Computed values

## PtSeTe (P2_1/m)
HSE12 results
density of states within about 0.2 eV of the Fermi energy: 0.213 states/eV per atom

## (10-10) TiRhP surface (P-62m), 21.5 Å thick film
HSE results
density of states within about 0.2 eV of the Fermi energy: 0.404 states/eV per atom

## Rh3Cu7 (C2/m)
r2SCAN+SOC results
density of states within about 0.2 eV of the Fermi energy: 0.880 states/eV per atom

## (010) Sc3SiSe2 surface (C2/c), 17.2 Å thick film
r²SCAN results
density of states within about 0.2 eV of the Fermi energy: 0.389 states/eV per atom

## (010) ZrCoSi surface (Pnma), 3.8 Å thick film
SG4 results
density of states within about 0.2 eV of the Fermi energy: 1.120 states/eV per atom

## HfTaSe2Te2 (C2/m), two-dimensional crystal, 2-layer-thick film
r2SCAN+D3(BJ)-ATM results
remark: doubtful
density of states within about 0.2 eV of the Fermi energy: 0.477 states/eV per atom

## CoNi4Cu5 (C2/m)
HISS results
density of states within about 0.2 eV of the Fermi energy: 0.246 states/eV per atom
spin polarisation in the vicinity of the Fermi level: -10.56 %
highest spin magnetic moment among all atomic sites: 1.972 Bohr magnetons

## (100) BaPd2Ga surface (Pmmn), 8.7 Å thick film
r²SCAN results
density of states within about 0.2 eV of the Fermi energy: 0.391 states/eV per atom

## Sc2Ir3Ga (P-3m1), (10-10) surface, 7.6 Å film
r²SCAN results
density of states within about 0.2 eV of the Fermi energy: 0.553 states/eV per atom

## In4SnTe5 (I4/mmm)
r²SCAN results
density of states within about 0.2 eV of the Fermi energy: 0.481 states/eV per atom

## (10-11) KRuO3 surface (R-3m), 8.9 Å thick film
AM05 results
density of states within about 0.2 eV of the Fermi energy: 0.590 states/eV per atom

## Ag2TcI6 (R-3)
HSE results
density of states within about 0.2 eV of the Fermi energy: 0.797 states/eV per atom

## Ca2Pt2Sn (Immm), (100) surface, 4.4 Å film
GGA-PBEsol results
density of states within about 0.2 eV of the Fermi energy: 0.792 states/eV per atom

## (0001) MgNi6Ga8 surface (R-3), 9.6 Å thick film
r2SCAN+rVV10 results
density of states within about 0.2 eV of the Fermi energy: 0.288 states/eV per atom

## PdHg (P213)
BLYP results
density of states within about 0.2 eV of the Fermi energy: 0.387 states/eV per atom

## Ta5Mo2, film, in (001) orientation,, approx. thickness: 14 Å, orientation: {310} (parent cubic basis)
DFT-LDA results
density of states within about 0.2 eV of the Fermi energy: 0.849 states/eV per atom

## Sc3Zn4Si2 (P-62m)
HISS results
density of states within about 0.2 eV of the Fermi energy: 0.267 states/eV per atom

## TiNiSi2, film, in (100) orientation,, ~11 Å thick, indexed on the ordered crystal's axes
TM results
density of states within about 0.2 eV of the Fermi energy: 0.754 states/eV per atom

## BaIrPdO6 (P312)
BEEF-vdW results
density of states within about 0.2 eV of the Fermi energy: 0.276 states/eV per atom
spin polarisation in the vicinity of the Fermi level: 0.33 %
highest spin magnetic moment among all atomic sites: 1.341 Bohr magnetons

## (100) LaSc2Al2 surface (P4/mbm), 8.5 Å thick film
HSE results
density of states within about 0.2 eV of the Fermi energy: 0.765 states/eV per atom

## BaPt4Si4 (I4/m)
HSEsol results
density of states within about 0.2 eV of the Fermi energy: 0.152 states/eV per atom

## (001) BaIrGe surface (P2_13), 6.7 Å thick film
vdW-DF results
density of states within about 0.2 eV of the Fermi energy: 0.434 states/eV per atom

## (010) Sc2MnFeCGe2 surface (Cm), 7.3 Å thick film
r²SCAN results
density of states within about 0.2 eV of the Fermi energy: 0.508 states/eV per atom
spin polarisation in the vicinity of the Fermi level: 16.04 %
highest spin magnetic moment among all atomic sites: 3.013 Bohr magnetons

## (110) tetragonal YSi2 surface, 13.8 Å thick film
DFT-LDA results
density of states within about 0.2 eV of the Fermi energy: 0.475 states/eV per atom